First-principles data

When the formation of RhH$_3$(PF$_3$)$_3$ from RhH(PF$_3$)$_3$ and H$_2$ by gas-phase oxidative addition is calculated with ωB97X-D3(BJ), the H–H distance of the broken bond in the product is 2.03 Å, the Mayer BO of the ruptured H-H bond at the product geometry is 0.03, the Rh–H internuclear separation for the product's new bond is 1.58 Å, the Mayer bond order of the new Rh-H bond in the product is 0.84 and the Hirshfeld partial charge on Rh in the reaction product is 0.04 e.
When the aqueous conversion of [Ti(C2H4NO2)(OH)(H2O)3]²⁺ (distorted octahedral, singlet, ligand bound by 1 O on N and 1 carbonyl O, protonated at amide N) to [Ti(C2H4NO2)(OH)(H2O)4]²⁺ (pentagonal bipyramidal, singlet, ligand bound by 1 O on N and 1 carbonyl O, protonated at amide N) (balanced by liquid water; ligand, in any protonation state: acetohydroxamate) is calculated with r²SCAN-D4/SMD//B3LYP-D4 with no outer waters (remark: not checked against measurements), the ΔG⦵ at 25 °C is 4.3 kJ/mol.
When Ir at an interstitial site in GaAs (gallium arsenide) (in its lowest form at each charge) is calculated with DFT-HSE06 (remark: the spin is unsure), the (+1/0) donor level above the valence band is 0.48 eV, the pressure coefficient of ε(+1/0) − E$_V$ is -7 meV/GPa and the pressure coefficient of E$_C$ − ε(+1/0) is 124 meV/GPa.
When t-PbTiO$_3$(001) (space group P4mm) between Co-terminated CoAl(001) electrodes in short circuit (16 cation planes thick, ending in TiO2 below and PbO above, CsCl-type CoAl strained to fit the film, abrupt single-domain model, polarized toward the top interface, planes counted from the interface that the polarization points away from) is calculated with r²SCAN+rVV10 (remark: not checked against measurements), the DOS(E$_F$) of cation plane 13 is 0.045 per eV per cation, the DOS(E$_F$) of cation plane 14 is 0.027 per eV per cation, the DOS(E$_F$) of cation plane 15 is 0.43 per eV per cation and the DOS(E$_F$) of cation plane 16 is 0.45 per eV per cation.
When Re on As's site in As2Se3 [C2/m] (on the 4i site with 6 Se neighbours at a mean 2.68 Å) is calculated with r²SCAN+rVV10, the Bader charge of the Re atom in charge state +2 is 1.05 e, the Bader charge of the Re atom in charge state +1 is 1.04 e and the Bader charge of the Re atom in charge state -1 is 0.81 e.
We ran optB86b-vdW on a bilayer of GaSe-type GaInSe2 (Se-In-Ga-Se from the bottom) on ZrSe2 in AbC BaaB stacking (sites lettered from the bottom, anions in capitals, strained to a common lattice) (remark: not checked against measurements) and found that its vacuum-aligned VBM (upper-side vacuum) is -5.616 eV and its CBM energy referenced to the top-surface vacuum level is -5.044 eV.
We ran r²SCAN+rVV10 on an O atom (bonded to S, and to Ru of the surface) of intact adsorbed SOCl2 on Ru(0001), with a quarter layer of O in hcp hollows (2×2) (coverage 0.99 per nm²) (remark: at best metastable, as a reacted form is lower) and found that its internuclear distance of the oxygen-sulfur bond is 1.48 Å, its d(O–Ru_surf) is 2.22 Å and its vertical distance above the highest heavy atom of the adsorbate-free surface is 1.0 Å.
We ran DFT-HSE06 on Ru on Cd's site in zinc-blende CdTe [F-43m] (net spin 1 μB at charge +1 and 2 μB at charge 0, in a metastable form at charge 0) (remark: such values missed their lab check) and found that its reorganization energy in charge state +1, from the optimized geometry of charge state 0 is 0.28 eV, its HR factor, q = +1, starting at the q = 0 geometry is 32, its 1D effective phonon energy ħΩ, charge +1, +1/0 CCD is 8 meV, its reorganization energy in charge state 0, from the optimized geometry of charge state +1 is 0.29 eV, its HR factor, q = 0, starting at the q = +1 geometry is 32 and its 1D effective phonon energy ħΩ, charge 0, +1/0 CCD is 8 meV.
We ran r²SCAN-D4/SMD//B3LYP-D4 on the aqueous cleavage of the Si-O bond of Si(CH=CH2)(CH3)2-OSiH3 (a cluster model of a silylated oxide or low-k film) by water (helped by H3PO4) (3 further explicit waters, etchant at 1 mol/L, associative path) (remark: this method missed its lab check) and found that its ΔG‡(25 °C, largest rise from reactants or any earlier minimum) is 105.6 kJ/mol and its log₁₀(k$_{TST}$/s⁻¹) per bond (25 °C, [etchant] = 1 M) is -5.7.
We ran LAK on r²SCAN geometries on an O atom (bonded to 3 Ga; 3.57 Å from the defect) at an O vacancy (charge +2; the missing O was bonded to 3 Ga; nearest metals Ga at 1.4 Å, Ga at 2.2 Å, Ga at 2.4 Å, Ga at 3.4 Å and Ga at 3.5 Å) in amorphous indium gallium oxide with an atomic In:Ga ratio of 1:5 (remark: such values missed their lab check; a learned potential made the glass; the structure isn't a minimum in HSE06; includes a lasting rearrangement of the glass) and found that its C_Q(¹⁷O) is 5.33 MHz.
We ran rev-vdW-DF2//r²SCAN+rVV10 on the reaction Ti(OiPr)4 → Ti(OiPr)3* + OiPr* (dissociative adsorption) on unpassivated TiN(100) surface (1.16 nm² cell) (remark: not checked against measurements) and found that its pre-reaction adsorption energy, negative when bound is -3.79 eV.
We ran RPBE-D3(0) on r²SCAN+rVV10 geometries on one O atom on free-standing monolayer 1H-WSe2 with two Se vacancies, one in each face and as close as they can be (at the transition state for passing through) (remark: bonds of the sheet break open) and found that its net magnetic moment is 2 μB.
We ran DFT-r2SCAN on a C–Mg defect pair (C$_{\mathrm{i}}$–Mg$_{\mathrm{Si}}$) in 4H-silicon carbide [P6$_3$mc] (on the quasi-cubic site of Si, net spin 0 μB at charge +2 and 1 μB at charge +1, in a metastable form at charge +1) (remark: the same atoms are lower as another defect; this method missed its lab check) and found that its (+2/+1) double donor level above the valence band is 0.61 eV and its (+2/+1) double donor level below the conduction band is 2.00 eV.
When an O atom (neighbours Zn at 1.95 Å (which has 4 O), Zn at 2.02 Å (5 O), Zn at 2.06 Å (5 O), In at 2.29 Å (4 O); 2.26 Å from the defect) at an O vacancy with one H 4.0 Å away (charge -1; as H on metal; the missing O was bonded to 4 Zn; the metals nearest to the vacant site are In at 1.9 Å, Zn at 2.0 Å, Zn at 2.0 Å, Zn at 2.0 Å and In at 3.2 Å) in amorphous indium zinc oxide with an atomic In:Zn ratio of 1:5 is calculated with HSE06 on r²SCAN geometries (remark: such values missed their lab check; a learned potential made the glass; it may ionize in a larger cell; metals trap two of the electrons, and in HSE06 such forms are almost never as stable as charge +1), the C_Q(¹⁷O) is 3.41 MHz and the electric-field-gradient (EFG) asymmetry η is 0.18.
We ran LC-ωPBE-D3(BJ)/SMD//B3LYP-D4 on the aqueous cleavage of the Si-O bond of SiF3-OAl(OH)3⁻ (a cluster model of a silicate of Al) by water (helped by H3PO4) (3 further explicit waters, etchant at 1 mol/L, associative path) (remark: this method missed its lab check; in ωB97M-V/SMD it lies below a neighboring minimum, so is no barrier from that side; includes the metal's uptake of water; the metal may hold too few waters; forms with a further bridge, which can be much lower, were left out) and found that its relative Gibbs energy of TS4 (hydrogen transfer, 25 °C, separated reactants taken as zero) is -12.6 kJ/mol.
When an In atom (bonded to 6 O at 2.12 to 2.31 Å) in amorphous phase of In-Ga-Zn-O with 3:1:1 cation stoichiometry (defect-free, quenched sample 5) is calculated with LAK on r²SCAN geometries (remark: such values missed their lab check, which had only other elements; a learned potential made the glass), the quadrupole coupling constant C_Q of ¹¹⁵In is 168 MHz.